Compound, Space group, Functional, Result
tetragonal ScIr2Ga2, P4/mbm, r2SCAN, saturation magnetic polarisation Js 0.041 T; electron spin polarisation at εF 16 %
Ce2Ge3O9, P-1, r²SCAN+U, saturation magnetic polarisation Js 0.13 T
Sc4RhSb, P21/m, r2SCAN, saturation magnetic polarisation Js 0.17 T; electron spin polarisation at εF 20 %
cubic CdMnCr4S8, F-43m, r2SCAN, saturation magnetic polarisation Js 0.31 T
tetragonal Yb2Fe3Si5, P4/mnc, r2SCAN, saturation magnetic polarisation Js 0.054 T; electron spin polarisation at εF 3 %
triclinic Cr2Ti3Sb(PO4)6, P1, r²SCAN+U, saturation magnetic polarisation Js 0.18 T
triclinic MgCoSn2V3(PO4)6, P1, r²SCAN+U, saturation magnetic polarisation Js 0.20 T
LaY2Mg5, I4/mmm, r2SCAN, saturation magnetic polarisation Js 0.025 T; electron spin polarisation at εF 29 %